Calculations on Al6Cu5Ir (Pmmm) with r²SCAN yield a ΔE_f of -0.36 eV atom⁻¹.